DFT results

Pd₇SnGe₂ (I4/mmm, #139)
functional: DFT-HSE06
remark: doubtful: it includes the strain energy of another functional's geometry
enthalpy of formation: -0.67 eV atom⁻¹

Li₂PbMnCl₆ (R-3, #148)
functional: DFT-HSE06
enthalpy of formation: -1.62 eV atom⁻¹

MgAl2GeO6 (C2/c)
functional: DFT (LDA)
remark: doubtful: it includes the strain energy of another functional's geometry
enthalpy of formation: -2.84 eV atom⁻¹

Sr₃PbTe₄ (P4/mmm, #123)
functional: PET-OMAD-S (machine-learned potential)
enthalpy of formation: -1.39 eV atom⁻¹